Formula & Case & Method & Remark & Result \\
\hline
amorphous phase of In-Ga-Zn-O with 5:1:6 cation stoichiometry & In atom (bonded to 6 O; 3.57 Å from the defect) at an O vacancy with one H 2.7 Å away (charge -1; as H on metal; the missing O was bonded to 1 In and 3 Zn; the metals nearest to the vacant site are Zn at 1.6 Å, Zn at 1.8 Å, In at 2.0 Å, Zn at 2.2 Å and Zn at 3.1 Å) & HSE06 on r²SCAN geometries & such values missed their lab check, which had only other elements; a learned potential made the glass; it may ionize in a larger cell; metals trap two of the electrons, and in HSE06 such forms are almost never as stable as charge +1 & ¹¹⁵In NQCC (C_Q) 153 MHz \\
amorphous In-Zn mixed oxide with a molar In-to-Zn ratio of 2:1 & In atom (bonded to 5 O; 3.36 Å from the defect) at interstitial H (charge +1; as a hydroxyl; nearest metals In at 2.6 Å, In at 2.6 Å, In at 2.9 Å, In at 3.4 Å and In at 3.5 Å) & LAK on r²SCAN geometries & such values missed their lab check, which had only other elements; a learned potential made the glass; the sign means little, as η is near 1 & ¹¹⁵In NQCC (C_Q) -138 MHz \\
amorphous In-Zn mixed oxide with a molar In-to-Zn ratio of 5:1 & In atom (bonded to 6 O at 2.10 to 2.34 Å), sample 5, generated by quenching, no defect introduced & LAK on r²SCAN geometries & such values missed their lab check, which had only other elements; a learned potential made the glass & ¹¹⁵In NQCC (C_Q) -104 MHz \\
amorphous In-Ga oxide (In:Ga = 2:1) & In atom (with a share of the trapped electrons; neighbours O at 2.07, 2.12 and 2.22 Å; nearest metal In at 2.86 Å; 3.28 Å from the defect) at interstitial H (charge -1; as a hydroxyl; nearest metals In at 2.6 Å, In at 2.6 Å, In at 2.8 Å, In at 2.9 Å and In at 3.3 Å) & r2SCAN & such values missed their lab check, which had only other elements; a learned potential made the glass; metals trap two of the electrons, and in HSE06 such forms are almost never as stable as charge +1 & ¹¹⁵In NQCC (C_Q) 230 MHz; quadrupolar asymmetry parameter η$_Q$ 0.76 \\
amorphous phase of In-Ga-Zn-O with 3:2:1 cation stoichiometry & In atom (bonded to 5 O at 2.10 to 2.31 Å), sample 5, generated by quenching, no defect introduced & LAK on r²SCAN geometries & such values missed their lab check, which had only other elements; a learned potential made the glass & ¹¹⁵In NQCC (C_Q) -167 MHz \\
amorphous phase of In-Ga-Zn-O with 3:1:1 cation stoichiometry & In atom (with a share of the trapped electrons; neighbours O at 2.23, 2.29, 2.30 and 2.39 Å; nearest metal In at 3.07 Å; 1.78 Å from the defect) at an O vacancy with one H 2.2 Å away (charge -1; as H on metal; the missing O was bonded to 4 In; the metals nearest to the vacant site are In at 1.8 Å, In at 2.0 Å, In at 2.4 Å, In at 2.6 Å and In at 3.7 Å) & r2SCAN & such values missed their lab check, which had only other elements; a learned potential made the glass; it may ionize in a larger cell; metals trap two of the electrons, and in HSE06 such forms are almost never as stable as charge +1 & ¹¹⁵In NQCC (C_Q) 233 MHz; quadrupolar asymmetry parameter η$_Q$ 0.19 \\
amorphous phase of In-Ga-Zn-O with 10:1:1 cation stoichiometry & In atom (bonded to 5 O at 2.05 to 2.22 Å), sample 5, generated by quenching, no defect introduced & LAK on r²SCAN geometries & such values missed their lab check, which had only other elements; a learned potential made the glass & ¹¹⁵In NQCC (C_Q) 136 MHz \\
amorphous In2O3 & In atom (bonded to 6 O; 2.78 Å from the defect) at interstitial H (charge +1; as a hydroxyl; nearest metals In at 2.6 Å, In at 2.6 Å, In at 2.6 Å, In at 2.7 Å and In at 2.8 Å) & LAK on r²SCAN geometries & such values missed their lab check, which had only other elements; a learned potential made the glass & ¹¹⁵In NQCC (C_Q) -241 MHz \\